First-principles data

migration of the O atom deeper into Al3Ta at its Al-terminated (110) surface, 4.3 O/nm² adlayer (3/cell), weakest-bound atom, subsurface ≤ 2.15 Å deep → 2.15–5 Å deep, most stable site of each range, rest on the surface; r2SCAN+rVV10 on rescaled rev-vdW-DF2 geometries (remark: not checked against measurements; not the effective barrier, as the route passes a lower minimum that would trap the atom); ETS − EIS without zero-point energy 1.06 eV
bare SrO-terminated tetragonal SrTiO3(001) after adsorption of 0.8 HCl per nm², cell area 1.21 nm²; HSE06//r2SCAN+rVV10; highest occupied state of the slab's upper half relative to the vacuum level -5.88 eV; vacuum-referenced CBM projected on the upper half of the slab -2.25 eV
amorphous Ga-Zn-O with Ga:Zn = 2:1, O atom (neighbours Ga at 1.84 Å (which has 3 O), Zn at 1.86 Å (3 O), Zn at 1.93 Å (4 O); 2.34 Å from the defect) at an O vacancy (charge 0; the missing O was bonded to 2 Ga and 1 Zn; nearest metals Ga at 1.5 Å, Ga at 1.6 Å, Zn at 2.4 Å, Zn at 3.1 Å and Ga at 3.2 Å), broadening = 1 eV, energy calibrated to expt. ZnO peak; LAK with a full core hole on r2SCAN geometries (remark: not checked against measurements; a learned potential made the glass); peak absorption cross section at the oxygen K edge (1st peak out of 4) 0.80 Mb; O K-edge absorption cross section at the 2nd of 4 peaks 0.86 Mb; absolute height of the 3rd of 4 oxygen K-edge absorption peaks 0.88 Mb; O K-edge XAS peak cross-section (peak 4 of 4) 0.49 Mb
Mo(CH2CHCHCH2)3(ads) → Mo(CH2CHCHCH2)2(CH2CHCCH2)(ads) + H(ads) on Mo(110) at a CH2CHCHCH2 precoverage of 1.7 nm⁻², A = 1.75 nm²; r2SCAN+rVV10//rev-vdW-DF2 (remark: the same calculation in rev-vdW-DF2 missed its lab check on clean surfaces' barriers); forward activation barrier from the adsorbed reactant 0.72 eV
niobium diboride (P6/mmm, no. 191), interstitial Rh (Rh_{i}) diffusion; DFT-r2SCAN; local magnetic moment on Rh in the most stable configuration 0 μB; ground-state relaxation volume 23.0 Å3; nearest rhodium-boron separation in the lowest-energy state 1.99 angstrom
zinc-blende aluminium arsenide, Si–Si defect pair (Si_{Al}–Si_{Al}), charge 0, Cs symmetry, local vibrational mode: the 4th highest of 6 found about its light atoms, mostly of atoms other than the defect's Si and Si, in a phonon gap; DFT-r2SCAN (remark: its lab check passed, but had no case like this; the defect has a further local mode, which wasn't calculated); Δω_harm (²⁸Si → ³⁰Si, both defect Si atoms) -0.3 cm⁻¹
chlorine-doped InP (F-43m) with a dopant concentration of 6.1×10²⁰ atoms/cm³ (3.12% of the phosphorus replaced), periodic array of neutral dopants, at the undoped r2SCAN+rVV10 lattice, site symmetry m, no spin-orbit coupling; TASK on r2SCAN geometries (remark: not checked against measurements; the host is distorted throughout the cell); Ω_cell × rms electron–dopant matrix element Mkk′ for k and k′ 0.93 Å⁻¹ apart at 0.90 eV from the band edge 91 eV Å³
I in place of one Si atom 4.5 Å below the Si-terminated hexagonal MoSi2(10-11) surface; RPBE on rescaled rev-vdW-DF2 geometries (remark: the same calculation in rev-vdW-DF2 missed its lab check on pure metals); formation energy of substitutional I on the Si site relative to HI(g) − 1/2 H2(g) and Si(s) 5.01 eV
wurtzite ZnO with Na on 16.7% of the cation sites and B on 16.7% of the cation sites, stress-free, one quasi-random Zn32Na8B8O48 cell, single domain; DFT-r2SCAN (remark: not checked against measurements); e33 piezoelectric coefficient 1.14 C/m2; e31 piezoelectric coefficient -0.35 C/m2; e15 piezoelectric coefficient -0.35 C/m2; piezoelectric modulus e31,f of a laterally clamped film -0.90 C/m2
intermediate in the gas-phase ligand-exchange reaction InH(CH3)2 + BH3 → InH2(CH3) + BH2CH3, singlet state, after bond formation but before bond cleavage; ωB97X-D3(BJ); B–C distance (bond formed in the reaction) 1.67 angstrom; Mayer bond order of the B–C bond formed in the reaction 0.94
In2O3 (Ia-3) with P on 3.12% of the In sites (9.5×10²⁰ cm⁻³), periodic array of neutral dopants, site beside 6 O, at the undoped r2SCAN lattice, site symmetry 2, no spin-orbit coupling; HSE06 on r2SCAN geometries (remark: not checked against measurements); valence band edge shift due to doping (lowest split component) -0.338 eV; spectral weight of the lowest sublevel of the split valence band edge 9 %; dopant-induced energy shift of the second-lowest-lying state split from the valence-band edge -0.094 eV; spectral weight of the second-lowest sublevel of the split valence band edge 32 %; doping-induced shift of the third-lowest level into which the valence band edge splits -0.048 eV; SW of the third-lowest valence-band-edge sublevel 21 %
α-aluminium trifluoride (R-3c, no. 167), Nb dopant on an Al site, atoms exchanged with reservoirs of the pure elements; rev-vdW-DF2 with HSE06 band edges (remark: not checked against measurements); formation energy with the Fermi level at midgap 3.66 eV; defect charge state q (EF at midgap) 1 e